Simulation summary

compound	symmetry	functional	directional harmonic mean hole mass ⟨1/mh*⟩⁻¹ [m0]
rhombohedral InGa2Al2N5	R3m	PBEsol	0.548
rhombohedral Ga2Al2BN5	R3m	r2SCAN+rVV10	0.649